Computed values

GGA-PBEsol predicts that AgCuIn4 in #97 (biaxial ε∥ = -1%, (110) plane) (remark: doubtful) has an energy relative to the unstrained structure of 0.947 meV atom⁻¹.
r²SCAN gives Sn4Se5S3 in Cm (+1% biaxial strain in the (010) plane) an average electron effective mass of 0.35 m₀.
PET-MAD-S 1.6 (machine-learned potential) predicts that ordered Ga0.75Al0.25N in #160 has a mean atomic volume of 11 Å3/atom.
GGA-PBE gives TaGe in P63/mmc a crystallographic density Dx of 9.471 g cm⁻³, a mean nearest-neighbour distance of 2.558 Å, an a-axis length of 4.480 Å, a unit-cell edge length c of 5.117 Å and a mean distance between the tantalum site and the 4 closest atoms of 2.572 Å.
HSEsol predicts that a sheet of AgBiCl4 (on the lattice of NaBiCl4) has a computed band gap of 2.8 eV.
GGA-PBE gives AlIn2O6Sc in #146 an enthalpy of formation of -2.4 eV/atom.
Stillinger-Weber (force field) gives CdHgTe3Zn in #156 (under biaxial strain of -3.6% in the (0001) plane, other dimensions fixed) an energy relative to the unstrained structure of 29.66 meV atom⁻¹ and a ⟨σ∥⟩ (tension positive) of -4.266 GPa.
r²SCAN gives Ca2Ni3O5 in #71 a magnetic moment of 0.5 μ_B/atom.
HSE06@PBE predicts that ordered Ga0.4Al0.6Sb in #8 (biaxial ε∥ = -3%, (001) plane) has a computed Eg (direct) of 1.348 eV.
AM05 predicts that L12 Co3Nb has a minimum optical phonon frequency ω_min at the Γ point (imaginary modes negative) of 197.2 1/cm.
r²SCAN predicts that PdP2 in C2/c (+1.5% biaxial strain in the (001) plane) (remark: without LO-TO splitting) has a highest phonon wavenumber at q = 0 (without LO–TO splitting) of 454 1/cm.
MACE-MPA-0 (machine-learned potential) predicts that ordered AlAs0.5Sb0.5 in #156 (remark: without LO-TO splitting) has a highest phonon wavenumber at q = 0 (without LO–TO splitting) of 328 1/cm.
GGA-PBEsol gives LuNbO4 (lutetium niobate) in #4 a G_VRH of 84.57 GPa, a VRH Young's modulus of 217.2 GPa, an isotropic Poisson ratio (VRH) of 0.284, a longitudinal sound speed in the polycrystalline material of 5.924 km s⁻¹ and a polycrystalline transverse sound velocity of 3.253 km s⁻¹.
GGA-PBEsol gives Sc3Al2N5 in R-3m (+1.2% biaxial strain in the (0001) plane) a computed band gap of 0.4 eV.
LDA gives Cd2GaInO5 in #194 (biaxial ε∥ = +0.8%, (10-10) plane) (remark: doubtful: the gap is so narrow that the bands may be crossed or inverted) a computed band gap of 0.0 eV.
PET-OMAD-S (machine-learned potential) predicts that AlIr in #62 has a mean atomic volume of 14 Å3/atom.